DFT results

crystal & space group & system & functional & remark & result \\
\hline
(Sb$_x$In$_{1-x}$)$_2$S$_3$ (x = 0.875) & Pnma & random solid solution & HSE06 & The cell didn't keep the structure that is given, since its atoms moved up to 1.0 Å from their sites, so its values are those of a distorted form & calculated band gap with spin-orbit coupling 2.07 eV \\
MnP-type zirconium monotelluride & - & (100) slab, outermost layer Te, subsurface Zr & r2SCAN & - & work function 4.6 eV \\
CuGeO$_3$ (copper germanate) & R$\bar{3}$ & (02$\bar{2}$1) slab, outermost layer Cu, subsurface O (out of CuO$_2$), O (out of GeO$_2$), O (out of GeO), Ge (out of GeO), GeO (out of GeO$_2$), O, CuO (out of CuO$_2$), Cu, O, O and GeO, from the bulk band edges & r2SCAN & - & electron affinity 4.4 eV \\
KNaS & Pnma & F on S's site & HSE06 & - & transition level above valence band (+1/0) 2.94 eV; transition level below conduction band (+1/0) 0.67 eV \\
Y$_4$Al$_2$O$_9$ (YAM) & P2$_1$/c & yttrium-site cobalt ($\mathrm{Co_{Y}}$), Wyckoff position 4e (0.28, 0.09, 0.81), at the chemical potential limit most favorable to the defect & r2SCAN with HSE06 band edges & - & formation energy with Fermi level at valence band top (charge -3) 15.94 eV; formation energy with Fermi level at valence band top (charge -4) 22.34 eV \\
PdIr$_3$Se$_8$ & C2/m & - & r2SCAN+rVV10 & - & calculated layer band gap 0.00 eV; calculated layer gap of one spin 0.77 eV \\
β-La2WO6 & P212121 & interstitial La, in the growth that favours it most & r2SCAN with HSE06 band edges & - & formation energy with Fermi level in mid gap -0.11 eV \\
Sr3Mn2WO9 & P-3m1 & - & r2SCAN & - & volume 12 Å³/atom \\
Sc$_3$MnAl$_3$Si$_2$ & P$\bar{6}$2m & neutral manganese monovacancy ($\mathrm{V_{Mn}}$), in the manganese-rich limit & r2SCAN & - & defect formation energy 1.2 eV \\
TaRhP & Pnma & (100) slab, outermost layer Ta, subsurface Rh & r2SCAN & - & surface energy 2.2 J/m2 \\
ordered AlSb$_{0.125}$As$_{0.875}$ & F$\bar{4}$3m & arsenic-on-antimony antisite ($\mathrm{As_{Sb}}$), growth conditions giving the lowest defect formation energy & r2SCAN with HSE06 band edges & Its formation energy is below zero at every Fermi level, so either the crystal takes up this defect in bulk, or a competing phase that would limit it isn't listed & formation energy with Fermi level in mid gap -0.41 eV \\
NbSbO$_4$ & Pna2$_1$ & niobium-on-antimony antisite ($\mathrm{Nb_{Sb}}$) & HSE06 & - & transition level above valence band (+2/+1) 2.54 eV; transition level below conduction band (+2/+1) 1.19 eV; transition level above valence band (+1/0) 2.69 eV; transition level below conduction band (+1/0) 1.04 eV \\